Calculated properties

We ran sX-LDA on BaI2O6 (C2/c) and found that its calculated lowest direct bandgap is 4.928 eV.
We ran DFT (PBEsol) on monoclinic ordered InP0.8Sb0.2(010) surface (Cm, #8) (8.5-Å-thick slab) and found that its calculated lowest direct bandgap is 1.164 eV.
When a (11-20) film of SrBiO3 (about 12 Å thick (on the ordered crystal's own axes), with Se for the outermost O) is calculated with hybrid DFT (HSE06), the calculated lowest direct bandgap is 1.649 eV.
When Li2O (Pnma) is calculated with optB88-vdW, the calculated lowest direct bandgap is 5.508 eV.
We ran r2SCAN+SOC on trigonal CdNa2STe(11-20) surface (P3m1, #156) (6.8-Å-thick slab) and found that its calculated lowest direct bandgap is 2.015 eV.
When rhombohedral I2KTl (R-3m, #166) is calculated with DFT (PBEsol), the calculated lowest direct bandgap is 2.850 eV.
We ran hybrid DFT (HSE06) on tetragonal Cu2MgSe4Si (I-42m, #121) and found that its calculated lowest direct bandgap is 2.019 eV.
We ran TASK on trigonal KRhSe2(10-10) surface (P-3m1, #164) (13.2-Å-thick slab) and found that its calculated lowest direct bandgap is 0.990 eV.
When trigonal Cd2MgSTe2 (P3m1, #156) is calculated with hybrid DFT (HSE06), the calculated lowest direct bandgap is 1.326 eV.
When tetragonal Al2As3B(100) surface (I-4m2, #119) (7.5-Å-thick slab) is calculated with hybrid DFT (HSE06), the calculated lowest direct bandgap is 1.557 eV.
We ran HSEsol on orthorhombic silver nitrate(001) surface (P2_12_12, #18) (5.1-Å-thick slab) and found that its calculated lowest direct bandgap is 4.656 eV.
When Cs2Sb (Pnma) is calculated with r2SCAN+D3(BJ)-ATM, the calculated lowest direct bandgap is 0.662 eV.
When rhombohedral strontium digermanide(11-20) surface (R-3m, #166) (8.2-Å-thick slab) is calculated with DFT (PBEsol) (remark: doubtful: the gap is so narrow that the bands may be crossed or inverted), the calculated lowest direct bandgap is 0.067 eV.
When monoclinic HgK2Te2(010) surface (C2/m, #12) (10.6-Å-thick slab) is calculated with hybrid DFT (HSE06), the calculated lowest direct bandgap is 2.502 eV.
When monoclinic ordered Ga0.4Al0.6As (Cm, #8) is calculated with DFT (r2SCAN), the calculated lowest direct bandgap is 1.881 eV.
We ran hybrid DFT (HSE06) on monoclinic BeCs2O2(010) surface (C2/m, #12) (5.9-Å-thick slab) and found that its calculated lowest direct bandgap is 2.814 eV.